First-principles data

HSE06-D3//r²SCAN+rVV10 run on HNMe2 adsorbed on fluorinated anatase TiO2(001), with 4.7 terminal F per nm², coverage 0.78 per nm², intact (remark: not checked against measurements; the real surface's reconstruction is left out) finished: ΔE_ads (negative means binding) = -1.44 eV